| compound | symmetry | system | method | result | experiment |
|---|---|---|---|---|---|
| YInAl2N4 | I-4 | (001)-plane biaxial strain: +4.5% | r2SCAN meta-GGA | frequency of the lowest Γ-point optical mode (negative values denote imaginary frequencies) 170.5 cm-1 | - |
| HfO2 | P42/nmc | -3.6% biaxial strain in the (001) plane | DFT (PBEsol) | frequency of the lowest Γ-point optical mode (negative values denote imaginary frequencies) 119.5 cm-1; lattice contribution to the c-axis thermal conductivity at room temperature 6.220 W/m-K | unstrained HfO2 (monoclinic, P21/c): thermal conductivity = 1.67 W/(m K) (311 K) |
| MgScCuZn | F-43m | - | HISS | frequency of the lowest Γ-point optical mode (negative values denote imaginary frequencies) 102.2 cm-1 | - |
| NbMo6 | R-3m | - | r2SCAN meta-GGA | frequency of the lowest Γ-point optical mode (negative values denote imaginary frequencies) 179.8 cm-1 | - |
| TaMo5 | Cmmm | at p = 10 GPa | HSE06 hybrid DFT | frequency of the lowest Γ-point optical mode (negative values denote imaginary frequencies) 172.3 cm-1 | - |
| BaNi2P2 | I4/mmm | at p = 1.5 GPa | DFT (PBEsol) | frequency of the lowest Γ-point optical mode (negative values denote imaginary frequencies) 106.5 cm-1 | - |
| Li2LaBiTe4 | P2/m | lattice parameters set to Li2YBiTe4 values | r2SCAN meta-GGA | frequency of the lowest Γ-point optical mode (negative values denote imaginary frequencies) 33.28 cm-1; average ε∞ 10.52; directionally averaged long-wavelength refractive index 3.243 | - |
| SrHfPd2Al | I-4m2 | - | MACE-MPA-0 (machine-learned potential) | frequency of the lowest Γ-point optical mode (negative values denote imaginary frequencies) 84.71 cm-1 | - |